Computed values

r2SCAN+rVV10 run on Cs2ThI6 (space group Fm-3m) finished: density = 4.91 g/cm³, energy above competing phases = -60 meV/atom, cohesive energy = 3.49 eV/atom